Computed values

At the MACE-MPA-0 (machine-learned potential) level, the (001) perovskite YRuO<sub>3</sub> surface (7.7 Å thick layer) shows an E<sub>surf</sub> of 1.36 J/m^2.

According to r²SCAN, the (110) BaYIn<sub>2</sub> surface in No. 123 (11.0 Å thick layer) has an E<sub>surf</sub> of 0.63 J/m^2.

According to MACE-MPA-0 (machine-learned potential), the (010) CaWO<sub>4</sub> surface in No. 13 (17.3 Å thick layer) has an E<sub>surf</sub> of 0.50 J/m^2.

At the MACE-MPA-0 (machine-learned potential) level, the (100) HfPd<sub>2</sub>Au<sub>6</sub> surface in No. 12 (11.7 Å thick layer) shows an E<sub>surf</sub> of 0.84 J/m^2.

According to GGA-PBEsol, the (101) surface of ScCr2Ga4 in I4/mmm (7.8 Å film) (remark: doubtful) has an E<sub>surf</sub> of 1.48 J/m^2.

According to r²SCAN, the (110) Mg<sub>4</sub>Pd<sub>5</sub>Bi surface in No. 123 (9.1 Å thick layer) has an E<sub>surf</sub> of 1.01 J/m^2.

At the GGA-PBEsol level, the (010) MgBeCd<sub>2</sub>Te<sub>4</sub> surface in No. 8 (6.6 Å thick layer) shows an E<sub>surf</sub> of 0.31 J/m^2.

According to PET-OMat-S (machine-learned potential), the (100) Ir<sub>2</sub>Zn<sub>2</sub>B surface in No. 127 (5.7 Å thick layer) has an E<sub>surf</sub> of 2.01 J/m^2.

According to r²SCAN, the (101) Ti<sub>5</sub>Fe<sub>4</sub>Ga surface in No. 123 (11.5 Å thick layer) has an E<sub>surf</sub> of 2.73 J/m^2.

At the r²SCAN level, the (110) MoCr surface in No. 221 (8.4 Å thick layer) shows an E<sub>surf</sub> of 3.19 J/m^2.

At the DFT-LDA level, the (010) Pt<sub>5</sub>Al surface in No. 65 (17.5 Å thick layer) (remark: doubtful: it includes the strain energy of another functional's geometry) shows an E<sub>surf</sub> of 2.16 J/m^2.

According to GGA-PBEsol, the (0001) Na<sub>3</sub>ScBr<sub>6</sub> surface in No. 163 (6.5 Å thick layer) has an E<sub>surf</sub> of 0.15 J/m^2.

According to BLYP, the (11-20) Sc<sub>4</sub>IrCoNi<sub>2</sub> surface in No. 166 (6.6 Å thick layer) (remark: doubtful: it includes the strain energy of another functional's geometry) has an E<sub>surf</sub> of 1.28 J/m^2.

According to r²SCAN, the (110) BaSrPdAg surface in No. 216 (10.8 Å thick layer) has an E<sub>surf</sub> of 0.47 J/m^2.

According to PET-OMat-S (machine-learned potential), the (101) scheelite SmVO<sub>4</sub> surface (9.3 Å thick layer) has an E<sub>surf</sub> of 0.85 J/m^2.

According to HSE, the (100) SrMg<sub>2</sub>O<sub>3</sub> surface in No. 71 (6.7 Å thick layer) has an E<sub>surf</sub> of 1.34 J/m^2.

According to optB88-vdW, the (110) ordered Hf<sub>0.2</sub>Zr<sub>0.8</sub>Zn surface in No. 123 (7.0 Å thick layer) (remark: doubtful: it includes the strain energy of another functional's geometry) has an E<sub>surf</sub> of 1.75 J/m^2.

At the r2SCAN+SOC level, the (110) surface of LaYRhCu in F-43m (7.4 Å film) shows an E<sub>surf</sub> of 0.99 J/m^2.

At the PET-OMAD-S (machine-learned potential) level, the (11-20) Ag<sub>3</sub>Cu surface in No. 187 (8.4 Å thick layer) shows an E<sub>surf</sub> of 1.19 J/m^2.

According to DFT-LDA, the (100) tetragonal AgTaO<sub>3</sub> surface (11.0 Å thick layer) (remark: doubtful: it includes the strain energy of another functional's geometry) has an E<sub>surf</sub> of 1.24 J/m^2.

At the GGA-PBEsol level, the (11-20) surface of NaPdO6I in P312 (7.7 Å film) shows an E<sub>surf</sub> of 1.42 J/m^2.

At the HSE level, the (010) surface of Ti4MoBi in C2/m (6.8 Å film) (remark: doubtful: it includes the strain energy of another functional's geometry) shows an E<sub>surf</sub> of 2.01 J/m^2.

According to vdW-DF3-opt1, the (100) YCo<sub>2</sub>BGe surface in No. 107 (7.4 Å thick layer) (remark: doubtful: it includes the strain energy of another functional's geometry) has an E<sub>surf</sub> of 2.23 J/m^2.

According to DFT-LDA, the (10-11) Fe<sub>4</sub>Ni surface in No. 166 (6.3 Å thick layer) (remark: doubtful: it includes the strain energy of another functional's geometry) has an E<sub>surf</sub> of 3.09 J/m^2.